DFT results

An O atom (bonded to 3 In at 2.07 to 2.11 Å) in amorphous In2O3 (defect-free, quenched sample 3) was studied in HSE06 on r²SCAN geometries (remark: such values missed their lab check; a learned potential made the glass), where its ¹⁷O NMR quadrupolar coupling parameter C_Q equals 4.54 MHz.
A vacancy on the B sublattice of zinc-blende BP (in the q = -3 charge state) was studied in r2SCAN (remark: a lower structure may have been missed; this charge state may not be the stable one), where its phosphorus–vacancy separation for the 4 closest phosphorus atoms equals 1.91 Å.
Within r²SCAN+rVV10, GeCl2 adsorbed on the clean Cu(111) surface (coverage 1.14 × 10¹⁴ cm⁻², molecular state) (remark: at best metastable, as a reacted form is lower in r2SCAN+rVV10) is found to have a surface deformation energy of 0.06 eV, an adsorbate preparation energy of 0.49 eV, an E_int between the deformed adsorbate and surface of -2.43 eV, a dispersion component of the adsorption energy from the nonlocal correlation functional of -0.45 eV, a ΔZPE_ads of 0.01 eV and a maximum adsorbate vibrational wavenumber (harmonic approximation) of 260 cm-1.
gaseous IrHCl3 (name: trichlorohydridoiridium) was studied in binary-encounter-Bethe (BEB) theory on Hartree-Fock orbitals with an ωB97M-V threshold (remark: not checked against measurements; its ionization threshold is unsure; Hartree-Fock's electronic state may differ from DFT's), where its total electron-impact ionization cross section at 10 eV equals 0.0204 Å², its total electron-impact ionization cross section at 12 eV equals 0.186 Å², its total electron-impact ionization cross section at 15 eV equals 1.39 Å², its total electron-impact ionization cross section at 20 eV equals 4.64 Å², its total electron-impact ionization cross section at 30 eV equals 9.25 Å² and its total electron-impact ionization cross section at 50 eV equals 13.1 Å².
Mn migration by the vacancy mechanism in MnP-type NiSi (Pnma) (path: the lowest for long-range travel, on Ni's site, paired with a vacancy of Ni) was studied in RPBE (remark: not checked against measurements), where its diffusion energy barrier equals 2.22 eV.
Within ωB97M-V//ωB97X-D3(BJ), gaseous InClI2 (name: chlorodiiodoindium) (remark: not checked against measurements) is found to have a vertical ionisation energy (VIE) of 9.86 eV, an IP_ad of 9.53 eV and an adiabatic electron affinity (AEA) of 2.44 eV.
Within LC-ωPBE-D3(BJ)/SMD//B3LYP-D4, the aqueous oxidation of the Si-Ge bond of Si(GeH3)F2-GeH3 (a cluster model of SiGe) by HO2⁻ (3 further explicit waters, etchant at 1 mol/L, multistep oxidation) (remark: this method missed its lab check; another path, with a much lower barrier, may be taken instead; ωB97M-V's barriers for Ge and SiGe are far above those from measured etch rates) is found to have a ΔG‡(25 °C, largest rise from reactants or any earlier minimum) of 43.5 kJ mol⁻¹ and a log10 of the per-bond transition state theory rate in s⁻¹ at 25 °C in 1 M etchant of 5.2.
C2H5* + O* -> CH3CH* + OH* on Mo (111) was studied in RPBE//rev-vdW-DF2 (remark: not checked against measurements), where its Δ_rE for separately adsorbed species equals 0.33 eV.
SiF2(ads) on β-Si3N4(0001), surface termination 6.0 NH2/nm² + 6.0 NH/nm² (coverage 0.67 per nm², reacted: SiNH2F2 (with NH2 from the surface, on Si)) was studied in r²SCAN+rVV10 (remark: not checked against measurements; other products may be lower), where its reactive chemisorption energy, gas-phase reference (negative = exothermic) equals -1.96 eV.
an isolated neutral Cs–La atom pair (lowest-energy state found, μ > 0 for La(δ+) polarity) was studied in scalar-relativistic r²SCAN, where its μ at 0.8 Å separation equals -0.13 D, its μ at 0.9 Å separation equals 0.47 D, its μ at 1 Å separation equals 0.86 D, its μ at 1.1 Å separation equals 0.77 D, its μ at 1.2 Å separation equals 0.98 D and its μ at 1.3 Å separation equals 0.13 D.
Within one-shot HSE06 on r²SCAN+rVV10 orbitals and geometries, an isolated slab with 6 metal-atom layers built from bulk P42/nmc HfO2 in the (101) orientation (indexed on a 3.6 × 3.6 × 5.2 Å cell, bare, doped with 1 Ti for Hf per 45 Å² cell, dopants in the second cation layer) (remark: not checked against measurements; the doped film is only metastable) is found to have a solution energy E_sol referenced to rutile-phase TiO2 and monoclinic HfO2 of 0.108 eV per Ti.
N on O's site next to interstitial H in α-Al2O3 (R-3c) (charge -1, spin 1/2, about C1 symmetry, nucleus: O with 4 Al at 1.85 to 1.94 Å and 1 H at 2.03 Å, 2.03 Å from the atom with the most spin) was studied in HSE06 (remark: this charge is never the stable one), where its N_p↑ − N_p↓ in the atom's PAW sphere equals 0.041 electrons.
Within rev-vdW-DF2, interstitial C in the Ru(0001) subsurface (most stable subsurface site at depths of 2.15 to 4.3 Å, 1.7 C per nm²) (remark: this method missed its lab check on pure metals) is found to have a carbon absorption energy from CH4 gas with release of 2 H2 to the gas phase (positive = endothermic) of 2.84 eV and a relative energy vs. surface C of 1.70 eV.
the gas-phase dissociative ionization e⁻ + NbO(OMe)3 → Nb(OMe)3⁺ + O + 2 e⁻ was studied in ωB97M-V//ωB97X-D3(BJ) (remark: not checked against measurements), where its thermodynamic threshold energy at 0 K equals 13.30 eV.
an H interstitial near where Al2O3 meets the (0001) face of GaN (3.7 Å into the amorphous Al2O3 from interface 1, the Ga face, (0001), of GaN against Al2O3, bonded to 1 O at charge +1, bonded to 2 Al at charge -1, Fermi level at the VBM of GaN, against H2 molecules) was studied in HSE06 (remark: one site in one model; its depth differs with its charge; not checked against measurements), where its E_form(q = +1) equals -2.19 eV.
Within rev-vdW-DF2, the reaction Mo(NH3)Cl* → Mo(NH2)Cl* + H* on Mo/N-terminated β-Mo2N(001) is found to have a nitrogen-hydrogen distance in the activated complex (bond being broken) of 1.33 Å, an abs(ν_imag) at the TS, rigid slab of 1118 cm-1, a Q_ads^TS (Bader, net) of -0.39 e and a ΔE_ZPE‡ for the forward reaction of -0.16 eV.
Within B3LYP-D4/C-PCM with no outer waters, the [CrF4(H2O)2]⁻ anion in water (octahedral, S = 3/2) is found to have a shortest Cr–F bond distance of 1.878 Å, a maximum Cr–F bond length of 1.903 Å and a Cr–O(water) bond distance of 2.112 Å.
Within PBEsol on HSE06 geometries, C on O's site next to C on O's site in alpha-quartz SiO2 (P3221) (charge -1, spin 1/2, about C1 symmetry, nucleus: O with 2 Si at 1.60 to 1.65 Å, 2.86 Å from the atom with the most spin) is found to have a ¹⁷O hyperfine coupling (A_xx + A_yy + A_zz)/3 of -11.3 MHz, an A_dip(¹⁷O) (A∥ = A_iso + 2A_dip) of -3.86 MHz, a quadrupolar coupling constant χ of oxygen-17 of -4.68 MHz and a local spin population from Voronoi analysis of 0.025 electrons.
Within r2SCAN, an O atom (bonded to 1 In, 2 Ga and 1 Zn at 1.89 to 2.36 Å) in amorphous multicomponent oxide with In, Ga and Zn cations in a mole ratio of 1:3:2 (defect-free, melt-quenched sample 2) (remark: such values missed their lab check; a learned potential made the glass) is found to have a ¹⁷O NMR quadrupolar coupling parameter C_Q of 3.79 MHz and an EFG tensor asymmetry of 0.87.
Vacancy-mediated O diffusion on the C sublattice in 3C-SiC (F-43m, no. 216) (path: the lowest for long-range travel, charge +2) was studied in PBEsol (remark: a rival form or path lies close; not checked against measurements), where its migration volume ΔV_m = ∂E_m/∂P equals 4.1 Å3, its rate of change of the diffusion barrier with equibiaxial tensile strain in the (001) plane, lowest value over orientations equals -185 meV/%, its biaxial strain sensitivity of the activation energy for migration, (001) plane, tension positive, signed maximum over orientations equals -9 meV/%, its lowest (signed) strain coefficient of the migration energy among orientations, under uniaxial tension along [110] equals -156 meV/% and its highest change in migration barrier per unit tensile strain over all orientations, uniaxial stress along [110] equals 125 meV/%.
Within r²SCAN+rVV10//PBE0-D3(BJ), the gas-phase reaction MoOCl2 → MoOCl + Cl is found to have a reaction enthalpy Δ_rH at T = 298 K of 435.2 kJ mol⁻¹.
Within r²SCAN-D4/SMD//B3LYP-D4, aqueous acid attack by H3O⁺ on cluster-modeled GaSb (GaCl2(H2O)-SbH2) with hydrolytic Ga-Sb bond rupture (1 M etchant, +3 explicit H2O, hydrolytic cleavage) (remark: this method missed its lab check; includes the metal's uptake of water; the metal may hold too few waters) is found to have a Gibbs free energy of association of the separated reactants into the reactant complex at 25 °C of 19.5 kJ mol⁻¹, a Gibbs energy of the first transition state relative to the separated reactants (2 H transfers, 25 °C) of 78.1 kJ/mol, a ΔG(intermediate) vs. separated reactants (bond intact, no new ligand on the metal except H2O, 25 °C) of 56.6 kJ mol⁻¹, a G(TS2) − G(separated reactants) for the Ga–Sb bond-breaking step at 25 °C of 74.5 kJ mol⁻¹ and a free energy of the product complex with respect to the isolated reactants at 25 °C of 27.7 kJ mol⁻¹.
Pb (Fm-3m) (r2SCAN structure) was studied in LAK, where its average Fermi velocity equals 14.8 ×10⁵ m/s.
the gas-phase dissociation nOctSH → CH2CH2CH2CH2CH2CH2SH + C2H5 (parent molecule: 1-octanethiol) was studied in r²SCAN-D4//ωB97X-D3(BJ) (remark: not checked against measurements), where its energy required to break the bond at T = 0 K equals 3.32 eV.